DFT results

Compound & Space group & System & experiment & Method & Remark & Result \\
\hline
C11H20P2O3 & P1 & - & - & r2SCAN+D3(BJ) & doubtful: the cell isn't fully relaxed & lowest zone-centre optic mode frequency (negative when imaginary) 38.20 1/cm; average ε$_∞$ 2.595; static refractive index n(0) averaged over directions 1.611 \\
monoclinic Ba$_2$Ag$_2$TiSe$_4$S & Cm & - & - & PET-OMAD-S (machine-learned potential) & - & lowest zone-centre optic mode frequency (negative when imaginary) -94.20 1/cm \\
Sr2IrPt3In4 & P-4m2 & - & - & HSE & - & lowest zone-centre optic mode frequency (negative when imaginary) 33.33 1/cm \\
rhombohedral CsIO$_3$ & R3m & -0.8% biaxial strain in the (0001) plane & - & BLYP & - & lowest zone-centre optic mode frequency (negative when imaginary) 63.88 1/cm \\
tetragonal ordered Ta$_{0.5}$Nb$_{0.5}$W$_3$ & P4/mmm & - & - & PET-MAD-S 1.6 (machine-learned potential) & - & lowest zone-centre optic mode frequency (negative when imaginary) 118.4 1/cm \\
hexagonal YCoGe (yttrium cobalt germanide) & P6$_3$/mmc & - & - & MACE-MPA-0 (machine-learned potential) & - & lowest zone-centre optic mode frequency (negative when imaginary) 68.34 1/cm \\
Mn2Cu2N & P4/mmm & - & - & GGA-PBEsol & - & lowest zone-centre optic mode frequency (negative when imaginary) 115.5 1/cm \\
tetragonal Ta$_5$VSi$_4$ (tantalum vanadium silicide) & P4/m & - & - & PET-OMat-S (machine-learned potential) & - & lowest zone-centre optic mode frequency (negative when imaginary) 84.77 1/cm \\
perovskite KZnF$_3$ & Pm$\bar{3}$m & +1.2% biaxial strain in the (110) plane & unstrained KZnF3 (Pm-3m): refractive index = 1.53 (at 589 nm); unstrained KZnF3 (cubic perovskite, Pm-3m): electronic permittivity = 2.34 & GGA-PBEsol & - & lowest zone-centre optic mode frequency (negative when imaginary) 108.2 1/cm; average ε$_∞$ 2.401; static refractive index n(0) averaged over directions 1.549 \\
tetragonal intermetallic Sc$_3$Cu$_2$Hg & P4/mmm & - & - & GGA-PBEsol & - & lowest zone-centre optic mode frequency (negative when imaginary) 71.45 1/cm \\
hexagonal intermetallic MoNi$_2$ & P6/mmm & - & - & EAM (force field) & - & lowest zone-centre optic mode frequency (negative when imaginary) -28.16 1/cm \\
orthorhombic C$_8$O$_4$Te$_2$ & Pnnm & +1% biaxial strain in the (001) plane & - & rVV10 & - & lowest zone-centre optic mode frequency (negative when imaginary) 21.10 1/cm \\
Bi2InGaC2O2 & P3m1 & - & - & SevenNet-0+D3(BJ) (machine-learned potential) & - & lowest zone-centre optic mode frequency (negative when imaginary) -40.46 1/cm \\
rhombohedral Cd$_2$Zn$_3$S$_3$Se$_2$ & R3m & - & - & SevenNet-l3i5 (machine-learned potential) & - & lowest zone-centre optic mode frequency (negative when imaginary) 26.92 1/cm \\
VWFe4 & F-43m & - & - & PET-OMat-S (machine-learned potential) & - & lowest zone-centre optic mode frequency (negative when imaginary) 94.61 1/cm \\
trigonal ordered Zr$_{0.2}$Ti$_{0.8}$Se$_2$ & P$\bar{3}$m1 & - & - & rVV10 & - & lowest zone-centre optic mode frequency (negative when imaginary) 16.24 1/cm \\
orthorhombic ZnSiO$_3$ & Pnma & - & - & rigid-ion Morse (force field) & - & lowest zone-centre optic mode frequency (negative when imaginary) 105.4 1/cm \\
rhombohedral PbSn$_4$S$_5$ (lead tin sulfide) & R$\bar{3}$m & - & - & PET-MAD-S 1.6 (machine-learned potential) & - & lowest zone-centre optic mode frequency (negative when imaginary) -54.63 1/cm \\
tetragonal intermetallic W$_5$Mn$_3$ & I4/mmm & - & - & MACE-MPA-0 (machine-learned potential) & - & lowest zone-centre optic mode frequency (negative when imaginary) 92.67 1/cm \\
monoclinic Mo$_6$C$_5$ (molybdenum carbide) & C2/m & - & - & r²SCAN & - & lowest zone-centre optic mode frequency (negative when imaginary) 73.59 1/cm \\
tetragonal BeSc$_2$SiN$_4$ & I$\bar{4}$2m & - & - & PET-OMat-S (machine-learned potential) & - & lowest zone-centre optic mode frequency (negative when imaginary) 186.2 1/cm \\
monoclinic TaWCr$_2$C$_4$ (tantalum tungsten chromium carbide) & C2/m & - & - & GGA-PBEsol & - & lowest zone-centre optic mode frequency (negative when imaginary) 62.30 1/cm \\
Sr4GeSeBr2 & P2/m & - & - & PET-OMAD-S (machine-learned potential) & - & lowest zone-centre optic mode frequency (negative when imaginary) 51.41 1/cm \\
monoclinic intermetallic TaIr$_5$ & C2/m & - & - & PET-OMat-S (machine-learned potential) & - & lowest zone-centre optic mode frequency (negative when imaginary) 110.9 1/cm \\